DFT results

[LAK on r2SCAN geometries] am-Ga2O3, O atom (bonded to 3 Ga; 2.40 Å from the defect) at an O vacancy holding two H (charge 0; as two H on metals; the missing O was bonded to 3 Ga; nearest metals Ga at 1.6 Å, Ga at 2.0 Å, Ga at 2.1 Å, Ga at 3.0 Å and Ga at 3.6 Å) (remark: such values missed their lab check; a learned potential made the glass): NQCC C_Q for ¹⁷O = 4.92 MHz
[DFT (PBEsol)] a single Mo adatom on bare InAs(110) (remark: the same calculation in r2SCAN+rVV10 missed its lab check on metal adatoms; the adatom is metastable, as it's lower once it enters or rearranges the surface; it lies within the top layers, so is no ordinary adatom; functionals disagree on its spin): atomic adsorption energy with respect to the isolated atom (negative means binding) = -3.362 eV
[LAK on r2SCAN geometries] amorphous InGaZnO4 (cooled at 270 K/ps), O atom (bonded to 4 Zn; 2.90 Å from the defect) at an O vacancy (charge +2; the missing O was bonded to 1 In, 1 Ga and 1 Zn; nearest metals Zn at 1.9 Å, In at 2.2 Å, Zn at 2.5 Å, Ga at 3.1 Å and Zn at 3.4 Å) (remark: such values missed their lab check; a learned potential made the glass; includes a lasting rearrangement of the glass): NQCC C_Q for ¹⁷O = 2.31 MHz
[HSE06 ΔSCF on r2SCAN+rVV10 geometries] α-cristobalite SiO2(101) surface with 4.9 NH2 groups per nm², surface N atom (bonded to 2 H and Si, and to Al of the adsorbate; donating an H bond to N; 0.4 Å below the adsorbate-free surface's top heavy atom) beside the adsorbed product of the step N-H* + AlCl3 → N-AlCl2* + HCl, coverage 0.61 per nm² (remark: its lab check passed, but had no case like this; one of several forms of this termination; the surface is metastable, as it has a lower form; the product may have lower forms): binding energy E_b of the nitrogen 1s level with respect to the vacuum level of the surface without adsorbates (calibrated to one measured line) = 404.54 eV